DFT results

[transition-state theory on r2SCAN+rVV10] a-CaMgSi2O6, one H2O molecule, at one cell's bottleneck, in a ring of 3 Mg, 2 Si and 5 O atoms, centred 1.52 Å from the nearest atom of the undisturbed glass, closest contact H to O 1.54 Å (remark: not checked against measurements; a learned potential made the glass; bonds of the glass change; may hold only below about 10^-7 Pa; for the intact gas, which may also react with the glass; one of the path's saddles is unconfirmed, so the barrier may be too low; a lower path may be missing; uncertain by an order of magnitude or more; a real film may be far more permeable): decimal logarithm of the permeability P (mol m⁻¹ s⁻¹ Pa⁻¹) of that simulation cell in the dilute-gas limit at 25 °C = -22.5
[DFT-r2SCAN] Cu (Fm-3m), substitutional-interstitial Ir-H pair (Ir on the Cu site), periodic simulation cell of 108 sites: Ir–H distance in the lowest-energy configuration found = 1.74 Å
[harmonic transition-state theory on r2SCAN+rVV10//rev-vdW-DF2] N(CH3)2 elimination from surface-bound Mo(N(CH3)2)4, giving adsorbed Mo(N(CH3)2)3 and adsorbed N(CH3)2, on Mo(110) with 14.3 Zn atoms/nm² preadsorbed, lateral cell area: 1.75 nm² (remark: the same calculation in rev-vdW-DF2 missed its lab check on clean surfaces' barriers; DFT didn't follow the whole path; may be too fast, as any rise to the separated fragments isn't counted): lg(k_fwd/s⁻¹) at 200 °C = 5.8, lg(k_fwd/s⁻¹) at 300 °C = 6.3, lg(k_fwd/s⁻¹) at 400 °C = 6.7, log10 of the reaction probability per gas-surface collision at 300 °C = -2.1
[rev-vdW-DF2] COOH(ads) on Ti5Si3(0001) with Si/Ti termination (remark: the program warned about an electronic state): Bader charge on the adsorbate (net) = -1.50 e, adsorbate-induced work function change, one adsorbate per 1.44 nm² = -0.14 eV, ω_max of the adsorbate (harmonic) = 3639 cm-1
[optB88-vdW//rev-vdW-DF2] additional H adatom on Co/Si-terminated CoSi(100) already covered with 10.2 H per nm², lateral cell area: 1.56 nm² (remark: the same calculation in rev-vdW-DF2 missed its lab check on clean surfaces; the clean surface's cell may differ in width): ΔE_ads relative to the clean surface (positive = weaker adsorption) = 0.24 eV
[rev-vdW-DF2] SiO2 (amorphous, surface OH: 4.1 nm⁻²), band of the umbrella of CH3 bonded to N (2 modes per cell) at the reacting site before the step O-H* + (O)2Hf(NEtMe)2* → (O)3Hf(NEtMe)* + HNEtMe (earlier: Hf(NEtMe)4 binds at O-H and loses NEtMe as HNEtMe, then the grafted group loses NEtMe as HNEtMe to another O-H), A_cell = 1.5 nm² (remark: such values missed their lab check in r2SCAN+rVV10; one small patch, and a learned potential made the glass): intensity-weighted band centre (harmonic) = 1399 cm-1
[HISS + transition-state theory with a kT/h prefactor] regular (non-defect) O atom near the Si4O5N2-on-Si(001) interface, 0.6 Å into the Si from interface 2, total charge +1, reaction: H in a bond of the channel → H on the interface's O (remark: one path at one site in one model; an end point may not be fully relaxed; more than one step, with one saddle converged; the reactants have a lower arrangement; not checked against measurements): log10(kf/s⁻¹) with zero-point energy correction at 125 °C = -9.0, log10(kf/s⁻¹) with zero-point energy correction at 400 °C = 0.2
[PBEsol on rescaled r2SCAN geometries] Si2Ta (P6222), freestanding 0.78 nm (10-10) film, 11-layer slab, Si-terminated on both sides, outermost Si–Si interlayer spacing 0.66 Å before relaxation, transport along [0001] at 300 K (remark: not checked against measurements): width-normalized ballistic conductance = 3.54 G₀/nm, G_ballistic/A = 0.352 ×10¹⁵ S/m², area-normalized ballistic conductance relative to bulk = 1.02, relative conductivity σ/σ_bulk (constant-τ approximation, same τ for both) = 0.504
[DFT-PBEsol] rock salt ZnO with S on 2.08% of the anion sites, fully relaxed Zn48O47S supercell (remark: the same calculation in r2SCAN+rVV10 missed its lab check): energy relative to the wurtzite phase = 240.6 meV per formula unit
[r2SCAN+rVV10//rev-vdW-DF2] θ-CuAl2(101) (Al/Cu termination) with a CHC adlayer, lateral cell area: 1.41 nm² (remark: not checked against measurements): E_f per adsorbate at 0.7 nm⁻² (average, referenced to CH4(g) and H2(g)) = 3.63 eV, E_f per adsorbate at 2.8 nm⁻² (average, referenced to CH4(g) and H2(g)) = 3.58 eV, E_f per adsorbate at 4.3 nm⁻² (average, referenced to CH4(g) and H2(g)) = 3.55 eV
[DD-r2SCAN] 4H-CSi (P63mc), N_{C}-Ti_{Si} complex, most favourable atomic arrangement for each defect charge (remark: not checked against measurements): defect relaxation volume in charge state +1 at EF = E_VBM = 2.2 Å^3, V_rel (q = +1, EF = CBM) = 2.7 Å^3, slope of defect formation energy vs. (001) biaxial tensile strain, charge state +1, Fermi level at VBM = -147 meV/%, rate of change of the formation energy with uniaxial-stress tensile strain along [100], q = +1, Fermi energy at the valence band edge, lowest value over orientations = -76 meV/%, formation energy change per unit tensile strain under [100] uniaxial stress, highest value over orientations, q = +1, EF at the valence band maximum = -25 meV/%
[DFT-r2SCAN] a-Ga-Zn-O (cation ratio Ga:Zn = 2:1), O atom (bonded to 2 Ga and 1 Zn; 3.86 Å from the defect) at interstitial H (charge -1; as H on metal; nearest metals Zn at 1.7 Å, Ga at 1.7 Å, Ga at 2.8 Å, Ga at 3.0 Å and Ga at 3.4 Å) (remark: such values missed their lab check; a learned potential made the glass; usually not the lowest form at this charge): ¹⁷O quadrupolar coupling constant C_Q = 6.59 MHz, EFG asymmetry parameter η = 0.29
[HSE06 on r2SCAN geometries] BP (F-43m) with 6.25% of the P atoms replaced by Te (2.7×10²¹ cm⁻³), neutral dopants in a periodic supercell, undoped r2SCAN lattice parameters, without SOC (remark: this method missed its lab check): optical effective mass of the undoped host in the rigid-band approximation at the same electron concentration = 0.433 m_0, bare plasma frequency ωp of the pristine host under rigid-band n-type doping to the same carrier density = 2.92 eV
[DFT-r2SCAN] Al3InP4 (P-43m), Bi_{P}, chemically ordered alloy: QTAIM charge of the Bi atom with the defect in the +1 charge state = -1.19 e, QTAIM charge of the Bi atom with the defect in the 0 charge state = -1.46 e
[DFT-r2SCAN] F diffusion along the Σ3 (112)[1-10] symmetric tilt grain boundary in fcc Al (remark: this method missed its lab check): F_Al–V_Al pair migration barrier along [1-10] = 0.62 eV, F_Al–V_Al pair migration barrier along [11-1] = 0.88 eV, F interstitial migration barrier along [1-10] = 0.20 eV, F interstitial migration barrier along [11-1] = 0.68 eV
[DFT-HSE06] AlAs8Ga7 (F-43m), Zn_{i}, chemically ordered alloy (remark: a lower state may be missing; spin-orbit coupling matters here, and is left out; a charge may not be stable; this method missed its lab check): double donor level (+2/+1) above Ev = 1.07 eV, double donor level (+2/+1) below Ec = 0.42 eV, donor level (+1/0) above Ev = 1.10 eV, donor level (+1/0) below Ec = 0.39 eV
[r2SCAN+rVV10//rev-vdW-DF2] CH2C(CH2)N adsorbate on NiAl(100), Al-terminated (remark: the same calculation in rev-vdW-DF2 missed its lab check): formation energy relative to CH4(g), NH3(g) and H2(g) = 0.94 eV
[DFT-r2SCAN] a-In-Zn-O (cation ratio In:Zn = 2:1), O atom (bonded to 4 In at 2.11 to 2.40 Å), no defects, quench #5 (remark: such values missed their lab check; a learned potential made the glass): ¹⁷O quadrupolar coupling constant C_Q = 2.92 MHz, EFG asymmetry parameter η = 0.42
[r2SCAN+rVV10] hydroxylated m-ZrO2(-111) at a bridging OH coverage of 4.5 nm⁻², surface Zr atom (bonded to 7 O, and to O of the adsorbate; 1.7 Å below the adsorbate-free surface's top heavy atom) beside adsorbed atomic O, adsorbed at a surface density of 0.75 × 10¹⁴ per cm² (remark: a bond of the surface opens): smallest bonded Zr–O distance = 2.16 Å, maximum Zr–O bond length = 2.33 Å, Zr–O bond length to the adsorbate = 2.19 Å
[ωB97M-V/SMD//B3LYP-D4 with no outer waters] [Zn(C3H4N2)2(OH)(H2O)2]⁺(aq), trigonal bipyramidal, singlet, ligand bound by 2 ring N, protonated at ring N ×2; ligand, in any protonation state: pyrazole: lowest Wiberg bond order from Zn to the ligand's ring N = 0.16, highest Wiberg bond order from Zn to the ligand's ring N = 0.17, Wiberg index for the zinc–hydroxide bond = 0.25, lowest Zn–O(H2O) WBI = 0.05, max Wiberg BO for Zn–aqua bonds = 0.07
[TASK] oxygen vacancy near the interface of nitridation-treated SiO2 on the polar surfaces of 4H-SiC, in amorphous SiO2, 5.4 Å from interface 2 (nitrided SiO2 on C-face 4H-SiC(000-1)), site bonded to 2 Si (remark: one site in one model; the carrier is trapped on other atoms nearby; its rebonding leaves an atom further out short of a bond; the same calculation in HSE06 missed its lab check): ε(+1/0) − E_VBM, 4H-SiC = 1.36 eV
[DFT-HSE06] AlGa3P4 (P-43m), K_{Al}, chemically ordered alloy: photoluminescence linewidth at 300 K for recombination of a valence-band hole with the defect in charge state -2 = 0.24 eV
[HISS] interstitial O in amorphous In-Ga-Zn oxide (In:Ga:Zn = 1:4:1) (remark: a learned potential made the glass; not checked against measurements; it may sooner change its charge at some sites; a lower hop is often missed): standard deviation over sites of the lowest single-hop barrier (charge -2, the spare oxide ion moves on) = 0.40 eV
[DFT-PBEsol] single Co adatom at a type-A step edge (square microfacet) of Ir(111) (remark: the same calculation in r2SCAN+rVV10 missed its lab check on barriers): migration barrier on the upper terrace, by hopping = 0.295 eV, ledge diffusion barrier, hopping at the foot of the step = 0.983 eV, activation energy for hopping down over the step edge, starting at the upper edge = 0.451 eV, excess energy of the hop-down transition state over the terrace-hop transition state = 0.053 eV, downhill exchange barrier at the step, from the upper edge = 0.947 eV, additional step-edge barrier for exchange descent, taken as descent saddle energy minus terrace saddle energy = 0.550 eV